Simulation summary

## low-density amorphous structure of InGaZnO4 at 4.75 grams per cubic centimetre, In atom (bonded to 4 O; 3.19 Å from the defect) at an O vacancy (charge 0; the missing O was bonded to 1 In and 1 Ga; nearest metals In at 1.6 Å, Ga at 1.6 Å, In at 3.2 Å, Zn at 3.6 Å and Ga at 3.8 Å)
HSE06 on r2SCAN geometries results
remark: such values missed their lab check, which had only other elements; a learned potential made the glass; the sign means little, as η is near 1
C_Q(¹¹⁵In): -210 MHz